compound	space group	system	theory	result
Ir$_2$W	C2/m, monoclinic	-	r²SCAN	D$_{calc}$ 21.44 g/cm^3; average nearest-neighbour interatomic distance 2.715 angstrom; cell length a 8.696 angstrom; cell length b 3.880 angstrom; c-axis lattice parameter 5.491 angstrom; conventional-cell β 108.2 degrees
VRu7	Fm-3m	-	r²SCAN	D$_{calc}$ 11.66 g/cm^3; average nearest-neighbour interatomic distance 2.673 angstrom; cell length a 7.560 angstrom; average Ru-site bond length (12 nearest neighbors) 2.673 angstrom
W$_2$Ta$_2$Ti$_2$C$_3$	C2/m, monoclinic	-	r²SCAN	D$_{calc}$ 12.21 g/cm^3; average nearest-neighbour interatomic distance 2.121 angstrom; cell length a 10.97 angstrom; cell length b 3.069 angstrom; c-axis lattice parameter 7.171 angstrom; conventional-cell β 104.1 degrees
Mg$_3$SSe$_2$	P3m1, trigonal	-	r²SCAN	D$_{calc}$ 2.918 g/cm^3; average nearest-neighbour interatomic distance 2.511 angstrom; cell length a 4.130 angstrom; c-axis lattice parameter 20.26 angstrom; average Mg-site bond length (4 nearest neighbors) 2.531 angstrom
C$_{10}$H$_6$O$_2$	P$\bar{1}$, triclinic	-	HSE06+D3	D$_{calc}$ 1.437 g/cm^3; average nearest-neighbour interatomic distance 1.178 angstrom; cell length a 5.819 angstrom; cell length b 7.362 angstrom; c-axis lattice parameter 8.965 angstrom; average O-site bond length (2 nearest neighbors) 1.367 angstrom
VZnInF$_6$	P312, trigonal	magnetic moments reversed on every other (10$\bar{1}$1) plane	r²SCAN	D$_{calc}$ 3.965 g/cm^3; average nearest-neighbour interatomic distance 2.049 angstrom
Cs2AgBiCl6 double perovskite	Fm-3m	-1.5% biaxial strain in the (001) plane	HSE	D$_{calc}$ 4.149 g/cm^3; average nearest-neighbour interatomic distance 2.906 angstrom; distance from silver to the closest atom in its first coordination shell 2.675 angstrom; longest Ag bond length in the first coordination shell 2.824 angstrom; out-of-plane strain normal to (001) 1.548 %
SnCu$_2$BeSe$_4$	Aem2, orthorhombic	-	r²SCAN	D$_{calc}$ 5.436 g/cm^3; average nearest-neighbour interatomic distance 2.317 angstrom; cell length a 7.940 angstrom; cell length b 7.946 angstrom; c-axis lattice parameter 11.05 angstrom
ZrTe	Fm$\bar{3}$m, cubic	-	r²SCAN	D$_{calc}$ 7.185 g/cm^3; average nearest-neighbour interatomic distance 2.935 angstrom; cell length a 5.870 angstrom; minimum nearest-neighbour distance for Zr 2.935 angstrom
Al$_8$N$_7$As	Fmm2, orthorhombic	-	r²SCAN	D$_{calc}$ 3.493 g/cm^3; average nearest-neighbour interatomic distance 1.922 angstrom; cell length a 6.422 angstrom; cell length b 12.88 angstrom; c-axis lattice parameter 8.938 angstrom; average N-site bond length (4 nearest neighbors) 1.923 angstrom
Al$_8$Pt$_2$Rh$_3$Ir$_3$	C2/m, monoclinic	-	r²SCAN	D$_{calc}$ 11.37 g/cm^3; average nearest-neighbour interatomic distance 2.589 angstrom; cell length a 8.209 angstrom; cell length b 6.463 angstrom; c-axis lattice parameter 9.176 angstrom; conventional-cell β 116.5 degrees
PtTiGe	P4/nmm, tetragonal	-	r²SCAN	D$_{calc}$ 9.430 g/cm^3; average nearest-neighbour interatomic distance 2.605 angstrom